With LDA, we obtain for monoclinic Mg₃LiTlO₄ [Cm, no. 8] (remark: doubtful: it includes the strain energy of another functional's geometry) a formation energy from the elements of -2.4 eV per atom.

Calculations on tetragonal AlGa₃In₄Sb₈ [P-4m2, no. 115] with GGA-PBEsol yield a formation energy from the elements of -0.1 eV per atom.